DFT results

Crystal  Symmetry  Case  Method  Result
HfNbS4  P2/m, #10  -  HSE06+D3(BJ)  calculated energy band gap 0.00 eV
Li2HgSiS2Se2  Aem2, #39  -  PBEsol+D3  calculated energy band gap 2.02 eV
In3PAsSb  Pm  +1% biaxial strain in the (001) plane  LDA  mean atomic volume 29.1 A^3/atom
Ni6Cu2Sn4BiSb  P1, #1  -  PET-OMat-S (machine-learned potential)  bulk modulus B0 99 GPa